MgNi4Ga3 (space group R-3m), (10-10) surface, 5.9 Å film; PBEsol; computed Eg: 0.00 eV